We ran r²SCAN on the complex formed by a carbon atom occupying a nitrogen lattice site and a sulfur atom occupying a nitrogen lattice site in cubic BN (boron nitride) (F-43m) (in the q = 0 charge state) (remark: such values missed their lab check, which had only other elements) and found that its ΔEB(B 1s) w.r.t. perfect bulk (initial-state approx., 1 atom, 1.0 Å from defect center) is -1.13 eV, its mean initial-state B 1s binding energy shift of 2 atoms at 2.0 Å from the defect centre, relative to the pristine crystal is -1.13 eV, its mean initial-state B 1s binding energy shift of 2 atoms at 2.2 Å from the defect centre, relative to the pristine crystal is 0.08 eV, its ΔEB(B 1s) w.r.t. perfect bulk (initial-state approx., 1 atom, 2.7 Å from defect center) is -1.26 eV and its ΔEB(B 1s) w.r.t. perfect bulk (initial-state approx., 1 atom, 2.9 Å from defect center) is 0.11 eV.